Computed values

CuSn₂ (space group Fm3̄m)
functional: r²SCAN+SOC
formation energy per atom: 0.10 eV per atom

ordered CuIn₂.₅Ga₀.₅P₂S₂ (space group I4̄2m)
functional: PBEsol
formation energy per atom: -0.37 eV per atom

TaVSe₅ (space group Pmn2₁)
functional: r²SCAN+rVV10
remark: doubtful: it includes the strain energy of another functional's geometry
formation energy per atom: -0.47 eV per atom

LaZnAsN (space group R3m)
functional: PET-OMat-S (machine-learned potential)
formation energy per atom: -0.77 eV per atom

TlKS (space group Pnma)
functional: SevenNet-l3i5 (machine-learned potential)
formation energy per atom: -0.75 eV per atom

Ag₃Hg₂In₃Te₆Se₂ (space group P1)
functional: PBEsol
formation energy per atom: -0.22 eV per atom

ordered Sr₀.₅Ca₀.₅RuPb₂O₆ (space group P1̄)
functional: r2SCAN
formation energy per atom: -1.61 eV per atom

InSbSe (space group Pm), nanosheet, layer count 1
functional: rVV10
formation energy per atom: -0.18 eV per atom

ordered Cd₀.₄Hg₀.₂Mg₀.₄S₀.₈Se₀.₂ (space group Imm2)
functional: WC
remark: doubtful: it includes the strain energy of another functional's geometry
formation energy per atom: -0.79 eV per atom

Cs₄CrSe₂S₂ (space group C2)
functional: PET-OMat-S (machine-learned potential)
formation energy per atom: -1.00 eV per atom

MgScZrIr (space group F4̄3m)
functional: r2SCAN
formation energy per atom: -0.55 eV per atom

ordered Ba₀.₅Sr₁.₅Pt₄GeSb₃ (space group Fmm2)
functional: r2SCAN
formation energy per atom: -0.86 eV per atom